Simulation summary

According to transition-state theory on optB88-vdW//r²SCAN+rVV10, tetrakis(dimethylamido)hafnium adsorbed on a full inhibitor layer of 1,3-dimethylimidazol-2-ylidene (bound by IMe → C5H7N2* + ½ H2; 3.8 per nm²) on bare Ru(0001) surface (1.57 nm² cell, gas at 10 Pa) (remark: not checked against measurements; with estimated vibrations) has a log10 θeq of the intact molecule at 250 °C, neglecting reactions of -7.7.
According to transition-state theory on optB88-vdW//r²SCAN+rVV10, tricarbonyl(2,3-dimethylbutadiene)ruthenium adsorbed on a full inhibitor layer of bis(dimethylamino)dimethylsilane (bound by SiMe2(NMe2)2 → SiC4H12N* + C2H6N*; 1.1 per nm²), less one molecule per cell, on clean TiN (100) facet (1.78 nm² cell, gas at 10 Pa) (remark: not checked against measurements; with estimated vibrations) has a log10 θeq of the intact molecule at 250 °C, neglecting reactions of -1.8.
According to transition-state theory on optB88-vdW//r²SCAN+rVV10, MoOCl4 adsorbed on amorphous TiO2 with 4.1 OH per nm² (1.46 nm² cell, gas at 10 Pa) (remark: not checked against measurements; one patch of a glass that a learned potential made) has a log10 θeq of the intact molecule at 250 °C, neglecting reactions of -3.5.
At the transition-state theory on HSE06-D3(BJ)//r²SCAN+rVV10 level, tricarbonyl(trimethylenemethane)ruthenium adsorbed on a full inhibitor layer of butanoic acid (bound by nPrCOOH + OH* → C4H7O2* + H2O; 3.4 per nm²), less one molecule per cell, on amorphous SiO2 with 4.1 OH per 100 Å² of surface (1.45 nm² cell, gas at 10 Pa) (remark: not checked against measurements; one patch of a glass that a learned potential made; the slab has a lower form; with estimated vibrations) shows a log10 θeq of the intact molecule at 250 °C, neglecting reactions of -8.5.